First-principles data

r2SCAN predicts that hafnium incorporated on the silicon sublattice (Hf_Si) in β-Si3N4 (charge 0, atom: N with 3 Si at 1.76 to 1.77 Å and 1 Hf at 2.85 Å, 2.8 Å from the defect) has a ground-state Bader charge of N of -2.31 e and a defect-induced change in the Bader charge on nitrogen of 0.00 e.